First-principles data

* perovskite TiGdO3, (100) facet, 11.2 Å film: r²SCAN density of states within about 0.2 eV of the Fermi level 0.232 states/eV per atom, spin polarisation near the Fermi level 88.08 %, largest spin moment on one atom 6.833 μB